DFT results

According to DFT (r2SCAN), a complex of boron on the silicon site and fluorine on the oxygen site in quartz (silica) (P3221, trigonal) (charge 0, atom: O with 1 B at 1.37 Å and 1 Si at 1.62 Å, 1.4 Å from the defect) has a Bader charge of O (ground state) of -1.60 e and a change in the Bader charge of O (from the perfect crystal) of 0.02 e.